Computed values

- orthorhombic UNiCaS3 in Cmcm: DFT (r2SCAN) Nv at 300 K 6.3e+19 per cm³, valence-band separation Ev1 − Ev2 within the VBM spin channel 0.16 eV, splitting between the highest spin-up and highest spin-down valence states 0.43 eV
- cubic ThP2O7 (thorium diphosphate) in Pa-3: r2SCAN with spin–orbit coupling SOC-corrected r2SCAN band gap 6.07 eV
- hexagonal AuPdLa in P-62m: DFT (r2SCAN) shear modulus G 25.9 GPa, Young's modulus of elasticity 71.1 GPa, negative ratio of transverse to axial strain 0.37, D_calc 10.9 g/cm³, K 91.3 GPa, universal anisotropy 0.21
- tetragonal AlTiRu2 in P4/mmm: DFT (r2SCAN) shortest Ru–Al distance 2.61 Å, shortest Ru–Ti distance 2.63 Å
- rhombohedral HfNp3K3S8 in R-3m: r2SCAN+rVV10 me* in the ab plane 0.30 m₀, electron effective mass me* along the c direction 1.6 m₀
- La2Cu2AsO2S in P4mm: DFT (r2SCAN) formation enthalpy -2.09 eV atom⁻¹
- tetragonal ZnCuY2 in P4/mmm: DFT (r2SCAN) free-carrier plasma frequency 4.17 eV, rms Fermi velocity ⟨v_F²⟩^(1/2) 4.88 ×10⁵ m/s, ρ·λ 14.3 ×10⁻¹⁶ Ω m², minimum plasma energy ħω_p 3.99 eV, largest principal value of ωp 4.50 eV, best-axis ρλ 12.0 ×10⁻¹⁶ Ω m²
- monoclinic MgTi2O5 (magnesium dititanate) in P2_1: DFT (r2SCAN) electron effective mass 2.80 m₀
- AcFeCoB2 in I-4m2: DFT (r2SCAN) volume-normalised absorption cross-section of a small spherical particle in water over 400–700 nm 17 μm²/μm³, volume-normalised absorption cross-section of a small spherical particle in water over 700–1350 nm 5.9 μm²/μm³
- Li5MnO4 in P-1: r2SCAN+U shifted to the HSE06 gap zero-frequency electronic refractive index 1.81, ε∞ 3.29, index of refraction at 589 nm 1.85, static electronic birefringence 0.160, birefringence at 589 nm 0.181, Abbe number Vd 30
- triclinic C13H11CdNO7 in P-1: r2SCAN+rVV10 calculated Eg^dir 3.18 eV
- rhombohedral IrBaSb2 in R-3m: r2SCAN+rVV10 volume-normalised absorption cross-section of a small spherical particle in water over 400–700 nm 12 μm²/μm³, volume-normalised absorption cross-section of a small spherical particle in water over 700–1350 nm 9.0 μm²/μm³